transition-state theory on RPBE//r²SCAN+rVV10 predicts that the reaction GeCl2(g) + H* → GeHCl2* (insertion in a surface bond) at a surface Si atom on H-terminated Si(110) (cell cross-section 1.25 nm² parallel to the surface) (remark: not checked against measurements) has a log10 of the gas-surface reaction rate in s⁻¹ per free site at a reactant gas pressure of 1 Torr and 400 °C of -10.5, a log10 of the gas-surface reaction rate in s⁻¹ per free site at a reactant gas pressure of 1 Torr and 600 °C of -7.7, a log10 of the gas-surface reaction rate in s⁻¹ per free site at a reactant gas pressure of 1 Torr and 800 °C of -5.9 and a log10 of the gas-surface reaction rate in s⁻¹ per free site at a reactant gas pressure of 1 Torr and 1000 °C of -4.7.
transition-state theory on ωB97M-V//r²SCAN+rVV10 predicts that the reaction O-AlEt2* + NH3 → O-AlEt(NH2)* + C2H6 (co-reactant's ligand exchange; following O-H* + AlEt3 → O-AlEt2* + C2H6; the grafted Al is bonded to one O and one OH of the surface) on OH-terminated α-cristobalite SiO2(101), 4.9 single SiOH/nm² (cell cross-section 1.63 nm² parallel to the surface) (remark: r2SCAN+rVV10 missed its lab check on barriers) has a log10 of the gas-surface reaction rate in s⁻¹ per free site at a reactant gas pressure of 1 Torr and 200 °C of 2.5, a log10 of the gas-surface reaction rate in s⁻¹ per free site at a reactant gas pressure of 1 Torr and 300 °C of 2.5, a log10 of the gas-surface reaction rate in s⁻¹ per free site at a reactant gas pressure of 1 Torr and 400 °C of 2.4, a log k (base 10, s⁻¹) referenced to the adsorbed state, T = 100 °C of 1.2, a log k (base 10, s⁻¹) referenced to the adsorbed state, T = 200 °C of 3.6 and a log k (base 10, s⁻¹) referenced to the adsorbed state, T = 300 °C of 5.1.